DFT results

titanium iron cobalt silicide (Ti2FeCoSi) (Cm) by r2SCAN => ρ 6.01 g/cm3, decomposition energy ΔEd (compound minus competing phases) 65 meV/atom, cohesive energy 5.20 eV atom⁻¹, density of states at the Fermi level 0.63 per eV per atom